Zr3NiN (Cmcm), (023) surface, no spin / r²SCAN / work function: 4.0 eV
Ac1 C2 Ni1 (#38) / PBEsol / shear modulus: 78 GPa / Young's modulus: 197 GPa
MgAl3 (Pm-3m), (221) surface / r²SCAN / surface energy: 0.9 J/m2
C2 O6 Sc7 (#166) / r²SCAN / mean surface energy of the equilibrium shape: 0.67 J/m² / share of the equilibrium shape on its main form of face: 66 % / flatness of the equilibrium shape: 4.12 / elongation of the equilibrium shape: 1 / sphericity of the equilibrium shape: 0.64 / formation energy of a 5 nm particle: -2.702 eV per atom
Ni1 Pt1 (#164) / r²SCAN / volume: 13 Å³/atom
B1 Ge15 Nb31 V1 (#1) / r²SCAN / density: 8.29 g/cm³ / energy above competing phases: 26 meV/atom / cohesive energy: 6.09 eV/atom / states at Fermi level: 0.36 per eV per atom
Al1 Bi1 Mg7 Te7 (#160) / r2SCAN+rVV10 / bulk modulus: 38 GPa
La2ON (I41/amd), (001) surface / r2SCAN+rVV10 / surface energy: 1.1 J/m2
Mn2 O5 Sr2 (#55) / r²SCAN / formation energy: -2.6 eV/atom
Ba2 O6 Ta1 Tl1 (11-20) surface (#148) / r²SCAN / surface energy: 1.0 J/m2
Ge1 O5 Sc2 (#63) / HSE06 / calculated least direct gap: 5.49 eV
BiTcO5 (P-1) / HSE06 / calculated least direct gap: 2.61 eV